DFT results

[r²SCAN] AlPd8P2 (No. 12): formation energy from the elements = -0.57 eV atom⁻¹
[r2SCAN+U+rVV10] WNa2Cl6 (No. 14): formation energy from the elements = -1.53 eV atom⁻¹
[r²SCAN] Fe2TiB2 (No. 139): formation energy from the elements = -0.51 eV atom⁻¹
[r²SCAN] CsZnH3 (P21/c): formation energy from the elements = -0.24 eV atom⁻¹
[r²SCAN] Al2ZrMg (No. 123): formation energy from the elements = -0.40 eV atom⁻¹
[r²SCAN] Ga5Ni2Ba (No. 71): formation energy from the elements = -0.45 eV atom⁻¹
[r²SCAN] Co9Ge4B2 (No. 121): formation energy from the elements = -0.11 eV atom⁻¹
[r²SCAN] ZrHfSc2P4 (No. 10): formation energy from the elements = -1.60 eV atom⁻¹
[r²SCAN] V2TiSe4 (No. 12): formation energy from the elements = -1.14 eV atom⁻¹
[r2SCAN+rVV10] YbCaSbI (No. 160): formation energy from the elements = -1.42 eV atom⁻¹
[r²SCAN] Mn2SrAsP (No. 107): formation energy from the elements = -0.96 eV atom⁻¹
[r2SCAN+rVV10] Y5Sb4Se (No. 71): formation energy from the elements = -1.55 eV atom⁻¹